Within MN12-SX, rhombohedral Ge₂S₃H₂ (R-3) (-1.5% biaxial strain in the (0001) plane) is found to have a theoretical band gap of 3.17 eV.